Simulation summary

Formula	Space group	System	Method	CBM effective mass [m_e]
ordered RbIBr0.5Cl0.5	Cm	periodic 1/1 multilayer	N12	0.90
BiLu2SbO8	C2	-	DFT (PBEsol)	0.32